First-principles data

Ga5N2PAs2(11-20) slab in #160, t_film = 7.3 Å / HSEsol / valence band maximum below the vacuum level: 5.59 eV
LaCoC2(110) slab in #38, t_film = 11.8 Å / r2SCAN+rVV10 / valence band maximum below the vacuum level: 3.06 eV
SrTiN2, (100) slab, roughly 10 Å in thickness, outermost Ti sites occupied by Hf / HISS+SOC / valence band maximum below the vacuum level: 3.69 eV
alpha-cristobalite BeF2(001) slab in #92, t_film = 8.3 Å / hybrid DFT (HSE06) / valence band maximum below the vacuum level: 11.03 eV
TlHfS2Cl(010) slab in #11, t_film = 12.8 Å / MS1 / valence band maximum below the vacuum level: 5.78 eV
Cs2GeF2Cl4(100) slab in #139, t_film = 14.0 Å / DFT-PBEsol / valence band maximum below the vacuum level: 6.73 eV
CdZn3Te4 in Cm, (010) surface, 4.4 Å film / hybrid DFT (HSE06) / valence band maximum below the vacuum level: 5.91 eV
YGaF6 in Fm-3m, (001) surface, 4.1 Å film / DFT (r2SCAN) / valence band maximum below the vacuum level: 8.52 eV
HgGa4As4S(11-20) slab in #160, t_film = 4.0 Å / HSEsol (remark: doubtful: the cells may differ in a second way, such as a distortion that only some of them made, so their differences needn't come from the stated change) / valence band maximum below the vacuum level: 5.88 eV
AsP, Ge replacing As in a sheet, 12.5% Ge substitution / DFT (r2SCAN) / valence band maximum below the vacuum level: 5.60 eV
Sn2PtS6 in C2/m, sheet, 2 layers / r2SCAN+rVV10 / valence band maximum below the vacuum level: 6.61 eV
AgBr3(11-20) slab in #166, t_film = 4.2 Å / SCAN+rVV10 / valence band maximum below the vacuum level: 6.51 eV
AlGeTe3, neutral Te vacancy in a sheet, 40-atom cell / hybrid DFT (HSE06) / valence band maximum below the vacuum level: 5.74 eV
ZnInAsTe(11-20) slab in #160, t_film = 10.7 Å / DFT (r2SCAN) / valence band maximum below the vacuum level: 5.26 eV
MgSn4ZnO6, neutral Sn-site vacancy (site 1 of 4) in a sheet, supercell size: 36 atoms / hybrid DFT (HSE06) (remark: doubtful) / valence band maximum below the vacuum level: 5.55 eV
MgHgSe2(100) slab in #33, t_film = 11.1 Å / DFT (r2SCAN) / valence band maximum below the vacuum level: 6.06 eV
pyrite-type GeN2 in Pa-3, (001) surface, 9.4 Å film / DFT (LDA) / valence band maximum below the vacuum level: 5.33 eV
KNaMoO2F4(100) slab in #129, t_film = 6.0 Å / DFT-PBEsol / valence band maximum below the vacuum level: 7.13 eV
In5P2As3(100) slab in #5, t_film = 4.7 Å / DFT (r2SCAN) / valence band maximum below the vacuum level: 4.89 eV
PuI3 in #63, 2D slab, 2L / r2SCAN+D3(BJ) / valence band maximum below the vacuum level: 5.56 eV
Ba3NF3 in P21/m, (010) surface, 8.0 Å film / DFT (LDA) / valence band maximum below the vacuum level: 1.55 eV
CdZnSe2(100) slab in #31, t_film = 8.2 Å / optPBE-vdW / valence band maximum below the vacuum level: 6.04 eV
Cs5CuSb2(11-20) slab in #166, t_film = 6.3 Å / HSE03 / valence band maximum below the vacuum level: 1.52 eV
MnCr2O8 in #147, 2D slab, 1-layer-thick film / DFT (LDA) / valence band maximum below the vacuum level: 8.57 eV
V2Sn3S10 in #12, 2D slab, 2L / rVV10 / valence band maximum below the vacuum level: 6.27 eV
MgHg3S3Se(11-20) slab in #160, t_film = 4.2 Å / HISS+SOC / valence band maximum below the vacuum level: 6.53 eV
CsBH4, (001) film, about 14 Å thick (on the ordered crystal's own axes), with F for the outermost H / hybrid DFT (HSE06) / valence band maximum below the vacuum level: 7.37 eV
KN3(10-10) slab in #166, t_film = 10.7 Å / hybrid DFT (HSE06) / valence band maximum below the vacuum level: 4.59 eV
NaLiZnSe2(110) slab in #12, t_film = 7.6 Å / DFT (r2SCAN) / valence band maximum below the vacuum level: 5.49 eV
Rb4OBr2 in I4/mmm, (100) surface, 5.4 Å film / DFT (r2SCAN) / valence band maximum below the vacuum level: 2.32 eV
Na2PtTe2(100) slab in #36, t_film = 7.8 Å / DFT (r2SCAN) / valence band maximum below the vacuum level: 4.56 eV
NaAlF4(110) slab in #63, t_film = 3.5 Å / DFT (r2SCAN) / valence band maximum below the vacuum level: 8.69 eV